rev-vdW-DF2 predicts that RuF* dissociation to Ru* and F* on the Ru(0001) surface (remark: this method missed its lab check) has an activation barrier from the adsorbed reactant of 1.11 eV.
RPBE//rev-vdW-DF2 predicts that the dissociation of adsorbed HCHO into adsorbed CH2 and O on Rh(111) has an activation barrier from the adsorbed reactant of 1.13 eV and an energy of the transition state relative to the gas-phase reactant of 0.78 eV.
r2SCAN+rVV10//rev-vdW-DF2 gives CH2OH* → CH2* + OH* on the Sc/Si-terminated ScSi(010) surface (lattice parameters c < a < b) (remark: the same calculation in rev-vdW-DF2 missed its lab check) an activation barrier from the adsorbed reactant of 0.70 eV.
rev-vdW-DF2 predicts that the reaction tmeda* → CH3N(CH3)CH2CHN(CH3)CH3* + H* on Si-terminated CoSi2(111) (tmeda: tetramethylethylenediamine) (remark: this method missed its lab check) has an activation barrier from the adsorbed reactant of 1.13 eV and an energy of the transition state relative to the gas-phase reactant of -0.51 eV.